{"formula": "NaIO3", "sg": "Cc, monoclinic", "xc": "r2SCAN+rVV10", "net spin moment [μB per atom]": 0.0}
{"formula": "CsTlFe2O4", "sg": "R-3, rhombohedral", "xc": "r2SCAN+U", "formation energy per atom [eV atom⁻¹]": -1.5}